DFT results

Formula  Case  Functional  Remark  Result
N dopant at the O site of amorphous In-Ga-O with cation ratio In:Ga = 1:1  at an O site originally bonded to In at 2.05 Å, In at 2.06 Å, In at 2.09 Å  HISS  a learned potential made the glass; not checked against measurements, and a related check on crystals missed; one site in one model  reaction energy for filling the oxygen vacancy with ½N₂ (charge state 0 → -1, Fermi level at the CBM, negative if favorable) 0.60 eV; reaction energy for filling the oxygen vacancy with ½N₂ (charge state +2 → -1, Fermi level at the CBM, negative if favorable) -1.52 eV
F on O's site in amorphous InGaZnO4 (cooled at 3 K/ps)  at an O site originally bonded to Ga at 1.85 Å, Zn at 1.96 Å, In at 2.16 Å, In at 2.38 Å  DFT (r2SCAN)  a learned potential made the glass; not checked against measurements; one site in one model  reaction energy for filling the oxygen vacancy with ½F₂ (charge state 0 → +1, Fermi level at the CBM, negative if favorable) -4.08 eV; reaction energy for filling the oxygen vacancy with ½F₂ (charge state +2 → +1, Fermi level at the CBM, negative if favorable) -5.33 eV
F dopant at the O site of amorphous Ga-Zn-O with cation ratio Ga:Zn = 1:5  at an O site originally bonded to Ga at 1.82 Å, Zn at 1.96 Å, Zn at 2.02 Å, Zn at 2.38 Å  HISS  a learned potential made the glass; not checked against measurements; one site in one model  reaction energy for filling the oxygen vacancy with ½F₂ (charge state 0 → +1, Fermi level at the CBM, negative if favorable) -3.78 eV; reaction energy for filling the oxygen vacancy with ½F₂ (charge state +2 → +1, Fermi level at the CBM, negative if favorable) -6.01 eV
N on O's site in amorphous Ga-Zn oxide (Ga:Zn = 1:2)  at an O site originally bonded to Ga at 1.87 Å, Zn at 1.99 Å, Zn at 2.20 Å, Zn at 2.21 Å  HISS  a learned potential made the glass; not checked against measurements, and a related check on crystals missed; one site in one model  reaction energy for filling the oxygen vacancy with ½N₂ (charge state 0 → -1, Fermi level at the CBM, negative if favorable) -0.56 eV; reaction energy for filling the oxygen vacancy with ½N₂ (charge state +2 → -1, Fermi level at the CBM, negative if favorable) -2.53 eV